First-principles data

[r2SCAN meta-GGA] rhombohedral CuCdScS3 in #160: formation enthalpy = -1.21 eV per atom